coincidence interface of Cu(111) with C-terminated 3C-SiC(-1-1-1), coincidence-site match of 13:9 surface cells, θ = 13.9°, SiC strain -1.4%, -1.4% by r2SCAN+rVV10 (remark: not checked against measurements; an idealized interface) => work of separation for cohesive failure in the Cu, leaving its interfacial layer bonded to the other side 3.98 J m-2